First-principles data

formula; system; theory; remark; axial ¹⁰³Rh hyperfine coupling b (A∥ = a + 2b) [MHz]
β-Si3N4; Rh interstitial (Rh_i), charge -2, spin 1/2, about C3h symmetry, nucleus: Rh with 3 Si at 2.45 to 2.47 Å and 3 N at 2.55 to 2.58 Å, part of the defect and with the most spin; HSE06 hybrid DFT; "transition-metal guests' couplings missed their lab check; this charge is never the stable one; the orbital term is left out, and may be large"; 0.96